Computed values

| Formula | Space group | System | Functional | Remark | Result |
|---|---|---|---|---|---|
| calcium bismuth oxide (Ca2Bi2O7) | C2/m | - | PBEsol | doubtful | mean electronic dielectric constant ε∞ 4.707; directionally averaged long-wavelength refractive index 2.170 |
| AsBr2Cl4Cs2Na | I4/mmm | - | r2SCAN | - | E_f -1.6 eV per atom |
| AsBiLa3Sb | C2/c | - | LDA | - | volume per atom 32 Å^3/atom |
| TiSn3O8 | C222 | - | PET-OMat-S+D3(BJ) (machine-learned potential) | - | volume per atom 13 Å^3/atom |
| calcium yttrium oxide (CaY2O4) | Fd-3m | - | LDA | doubtful: it includes the strain energy of another functional's geometry | E_f -3.7 eV per atom |
| intermetallic TiCu2Al | F-43m | at the lattice parameters of TiCu2Ga | r2SCAN | - | density of states N(E) averaged over approximately EF ± 0.2 eV 0.543 states/eV per atom; average electron speed at the Fermi level 3.554 10⁵ m/s; directionally averaged bare plasma frequency 4.139 eV; product of resistivity and electron mean free path, averaged over directions 11.51 10⁻¹⁶ Ω m² |
| sodium thallium bromide (NaTl3Br4) | Cmmm | ε_[010] = +3%, uniaxial | r2SCAN | - | volume per atom 36 Å^3/atom |
| Mg2LaZn2 | I4/mmm | -2% biaxial strain in the (110) plane | r2SCAN | - | lowest optical phonon frequency at Γ (imaginary shown as negative) 96.68 cm⁻¹ |
| intermetallic TaRuNiZn | F-43m | - | LDA | - | E_f -0.2 eV per atom |
| aluminum selenide (Al2Se5) | I4/m | - | r²SCANh | - | calculated Eg 2.4 eV |
| Ba2CdSeO6 | Fm-3m | - | PET-OMAD-S (machine-learned potential) | without LO-TO splitting | highest phonon wavenumber at q = 0 (without LO–TO splitting) 675 cm⁻¹ |
| intermetallic Ti2W | I4/mmm | - | HSE06 | - | lowest optical phonon frequency at Γ (imaginary shown as negative) 161.7 cm⁻¹ |
| GeSiV | P3212 | - | MACE-MPA-0 (machine-learned potential) | - | volume per atom 14 Å^3/atom |
| barium magnesium hydride (Ba2MgH6) | P-3m1 | at the lattice parameters of Sr2MgH6 | DSH | - | calculated Eg 4.4 eV |
| CNZr2 | P63/mmc | at the lattice parameters of Nb2CN | PBEsol | - | phonon-limited basal-plane resistivity at 300 K 28.64 μΩ-cm; c-axis resistivity due to electron-phonon scattering at 300 K 28.25 μΩ-cm; electron-phonon coupling constant λ 0.639; electronic mean free path ℓ at 300 K 4.482 nm |
| GaAlN2 | P3m1 | at 6 GPa | PBEsol | - | CBM effective mass 0.25 m0 |